Simulation summary

4H-SiC (P63mc), vanadium incorporated on the silicon sublattice complexed with sulfur incorporated on the carbon sublattice, 4H polytype, charge +2, spin 1/2, on the quasi-cubic site of C and the quasi-cubic site of Si, about Cs symmetry, nucleus: V with 4 C at 1.88 to 2.33 Å, 1 S at 2.38 Å and 1 Si at 2.61 Å, part of the defect and with the most spin | HSE06 (remark: transition-metal guests' couplings missed their lab check; the orbital term is left out, and may be large) | isotropic ⁵¹V hyperfine coupling a: -121 MHz | axial ⁵¹V hyperfine coupling b (A∥ = a + 2b): -90.1 MHz